When cubic tricobalt tetroxide (absolute temperature 600 K) is calculated with r2SCAN+U, the frequency at which the normalised accumulated lattice thermal conductivity for 100 nm crystallites reaches 50% is 133 cm-1 and the frequency at which the normalised accumulated lattice thermal conductivity for 100 nm crystallites reaches 90% is 320 cm-1. We ran r2SCAN+rVV10 on Nd4S3Br6 [C2/c] (at 300 K) and found that its frequency at which the normalised accumulated lattice thermal conductivity for 100 nm crystallites reaches 50% is 60 cm-1 and its frequency at which the normalised accumulated lattice thermal conductivity for 100 nm crystallites reaches 90% is 236 cm-1. When MnCr2Se2S2 [F-43m] (at 600 K) is calculated with r2SCAN, the frequency at which the normalised accumulated lattice thermal conductivity for 100 nm crystallites reaches 50% is 59 cm-1 and the frequency at which the normalised accumulated lattice thermal conductivity for 100 nm crystallites reaches 90% is 129 cm-1. We ran r2SCAN on MgAgAs-type PtTiGe (absolute temperature 300 K) and found that its frequency at which the normalised accumulated lattice thermal conductivity for 100 nm crystallites reaches 50% is 85 cm-1 and its frequency at which the normalised accumulated lattice thermal conductivity for 100 nm crystallites reaches 90% is 143 cm-1. We ran r2SCAN on BABF [P-62c] (absolute temperature 300 K) and found that its frequency at which the normalised accumulated lattice thermal conductivity for 100 nm crystallites reaches 50% is 80 cm-1 and its frequency at which the normalised accumulated lattice thermal conductivity for 100 nm crystallites reaches 90% is 405 cm-1. When SrSi7N10 [Pc] (absolute temperature 300 K) is calculated with r2SCAN, the frequency at which the normalised accumulated lattice thermal conductivity for 100 nm crystallites reaches 50% is 277 cm-1 and the frequency at which the normalised accumulated lattice thermal conductivity for 100 nm crystallites reaches 90% is 556 cm-1. When Mg4GeSi [R-3m] (absolute temperature 600 K) is calculated with r2SCAN, the frequency at which the normalised accumulated lattice thermal conductivity for 100 nm crystallites reaches 50% is 104 cm-1 and the frequency at which the normalised accumulated lattice thermal conductivity for 100 nm crystallites reaches 90% is 230 cm-1. We ran r2SCAN on hauerite (manganese disulfide) [Pa-3] (absolute temperature 600 K) and found that its frequency at which the normalised accumulated lattice thermal conductivity for 100 nm crystallites reaches 50% is 75 cm-1 and its frequency at which the normalised accumulated lattice thermal conductivity for 100 nm crystallites reaches 90% is 169 cm-1. We ran r2SCAN+rVV10 on NbS2Br2 [P-1] (absolute temperature 600 K) and found that its frequency at which the normalised accumulated lattice thermal conductivity for 100 nm crystallites reaches 50% is 48 cm-1 and its frequency at which the normalised accumulated lattice thermal conductivity for 100 nm crystallites reaches 90% is 104 cm-1. When Sc(TeO3)F [Pnna] (at 300 K) is calculated with r2SCAN, the frequency at which the normalised accumulated lattice thermal conductivity for 100 nm crystallites reaches 50% is 76 cm-1 and the frequency at which the normalised accumulated lattice thermal conductivity for 100 nm crystallites reaches 90% is 345 cm-1. We ran r2SCAN on thorium nitride fluoride [R-3m] (absolute temperature 600 K) and found that its frequency at which the normalised accumulated lattice thermal conductivity for 100 nm crystallites reaches 50% is 81 cm-1 and its frequency at which the normalised accumulated lattice thermal conductivity for 100 nm crystallites reaches 90% is 266 cm-1. We ran r2SCAN+rVV10 on SnPd2O6 [C2/m] (absolute temperature 600 K) and found that its frequency at which the normalised accumulated lattice thermal conductivity for 100 nm crystallites reaches 50% is 148 cm-1 and its frequency at which the normalised accumulated lattice thermal conductivity for 100 nm crystallites reaches 90% is 254 cm-1. When Y2OC2N4 [C2/c] (absolute temperature 300 K) is calculated with r2SCAN, the frequency at which the normalised accumulated lattice thermal conductivity for 100 nm crystallites reaches 50% is 84 cm-1 and the frequency at which the normalised accumulated lattice thermal conductivity for 100 nm crystallites reaches 90% is 230 cm-1. When GaNiF6 [R-3] (absolute temperature 600 K) is calculated with r2SCAN+U, the frequency at which the normalised accumulated lattice thermal conductivity for 100 nm crystallites reaches 50% is 93 cm-1 and the frequency at which the normalised accumulated lattice thermal conductivity for 100 nm crystallites reaches 90% is 321 cm-1. When PtBaTeO6 [P312] (absolute temperature 600 K) is calculated with r2SCAN, the frequency at which the normalised accumulated lattice thermal conductivity for 100 nm crystallites reaches 50% is 77 cm-1 and the frequency at which the normalised accumulated lattice thermal conductivity for 100 nm crystallites reaches 90% is 215 cm-1. We ran r2SCAN on GdY3V4O16 [C222] (at 600 K) and found that its frequency at which the normalised accumulated lattice thermal conductivity for 100 nm crystallites reaches 50% is 74 cm-1 and its frequency at which the normalised accumulated lattice thermal conductivity for 100 nm crystallites reaches 90% is 328 cm-1. We ran r2SCAN on huntite-type yttrium gallium borate (absolute temperature 600 K) and found that its frequency at which the normalised accumulated lattice thermal conductivity for 100 nm crystallites reaches 50% is 114 cm-1 and its frequency at which the normalised accumulated lattice thermal conductivity for 100 nm crystallites reaches 90% is 334 cm-1. We ran r2SCAN+rVV10 on GeTe2F12 [Pnnm] (at 300 K) and found that its frequency at which the normalised accumulated lattice thermal conductivity for 100 nm crystallites reaches 50% is 34 cm-1 and its frequency at which the normalised accumulated lattice thermal conductivity for 100 nm crystallites reaches 90% is 365 cm-1. When Li4NCl [R-3m] (absolute temperature 300 K) is calculated with r2SCAN, the frequency at which the normalised accumulated lattice thermal conductivity for 100 nm crystallites reaches 50% is 117 cm-1 and the frequency at which the normalised accumulated lattice thermal conductivity for 100 nm crystallites reaches 90% is 342 cm-1. We ran r2SCAN on Mg3Ba2H10 [C2/m] (absolute temperature 300 K) and found that its frequency at which the normalised accumulated lattice thermal conductivity for 100 nm crystallites reaches 50% is 56 cm-1 and its frequency at which the normalised accumulated lattice thermal conductivity for 100 nm crystallites reaches 90% is 271 cm-1. We ran r2SCAN+rVV10 on vacancy-ordered double perovskite rubidium hexachloropalladate (absolute temperature 300 K) and found that its frequency at which the normalised accumulated lattice thermal conductivity for 100 nm crystallites reaches 50% is 40 cm-1 and its frequency at which the normalised accumulated lattice thermal conductivity for 100 nm crystallites reaches 90% is 69 cm-1. When ZnMg2O3 [P-3m1] (absolute temperature 600 K) is calculated with r2SCAN, the frequency at which the normalised accumulated lattice thermal conductivity for 100 nm crystallites reaches 50% is 210 cm-1 and the frequency at which the normalised accumulated lattice thermal conductivity for 100 nm crystallites reaches 90% is 424 cm-1. We ran r2SCAN+rVV10 on thiogallate-type cadmium aluminum selenide (absolute temperature 600 K) and found that its frequency at which the normalised accumulated lattice thermal conductivity for 100 nm crystallites reaches 50% is 40 cm-1 and its frequency at which the normalised accumulated lattice thermal conductivity for 100 nm crystallites reaches 90% is 102 cm-1. We ran r2SCAN on NaLuS2 [R-3m] (at 300 K) and found that its frequency at which the normalised accumulated lattice thermal conductivity for 100 nm crystallites reaches 50% is 78 cm-1 and its frequency at which the normalised accumulated lattice thermal conductivity for 100 nm crystallites reaches 90% is 170 cm-1.